DFT results

At the r2SCAN+rVV10 level, LiNOTi (space group Pmmn) shows a density of 3.91 g/cm³, an energy above competing phases of 7 meV/atom and a cohesive energy of 5.83 eV/atom.